Formula  System  Functional  Remark  Result
a-Al2O3 functionalized with OH at 7.2 groups/nm²  N atom (bonded to 2 C and Ta; one of 3 alike) of intact adsorbed Ta(NtBu)(NEt2)3, coverage 0.45 per nm²  PBEsol ΔSCF on r2SCAN+rVV10 geometries  its lab check passed, but had no case like this; one small patch, and a learned potential made the glass; the surface is metastable, as it has a lower form; at best metastable, as a reacted form is lower  EB(N 1s) (adsorbate-free surface E_vac = 0, calibrated to one experimental line) 402.34 eV
hydroxylated monoclinic HfO2(001), with 7.6 bridging OH per nm²  N atom (in C8H24N4Ta; bonded to 2 C and Ta; one of 2 alike) of the adsorbed product of the step O-H* + Ta(NMe2)5 → O-Ta(NMe2)4* + HNMe2, coverage 0.95 per nm²  PBEsol ΔSCF on r2SCAN+rVV10 geometries  its lab check passed, but had no case like this; the product may have lower forms  EB(N 1s) (adsorbate-free surface E_vac = 0, calibrated to one experimental line) 402.98 eV
clean TiN(100) slab  N atom (in C6H18N3Zr; bonded to 2 C and Zr) of the adsorbed product of the step Zr(NMe2)4 → Zr(NMe2)3* + NMe2*, coverage 0.86 per nm²  RPBE ΔSCF on r2SCAN+rVV10 geometries  its lab check passed, but had no case like this; the program warned about the relaxation's electronic state; the product may have lower forms; the hole is probably overscreened in this small cell  N 1s core-level binding energy (CLBE, Fermi-level reference, aligned to one measured peak) 398.92 eV; ΔEB(N 1s) relative to the substrate line 1.70 eV
uncovered (111) face of rhodium  N atom (in NH2; bonded to 2 H, and to 2 Rh of the surface) of the adsorbed product of the step NH3 → NH2* + H* (NH3 dissociates at a bond to H), coverage 1.01 per nm²  RPBE ΔSCF on r2SCAN+rVV10 geometries  the product may have lower forms  N 1s core-level binding energy (CLBE, Fermi-level reference, aligned to one measured peak) 398.12 eV